First-principles data

Task: estimate the HSE06 result for an O vacancy near the interface of amorphous La2O3 on amorphous HfO2 (0.5 Å into the amorphous La2O3 from interface 1, at a site bonded to 1 Hf + 3 La) (remark: one site in one model; this method missed its lab check).
Answer: Fermi-contact term A_iso for Hf-177, atom of highest spin density, q = -1 52.2 MHz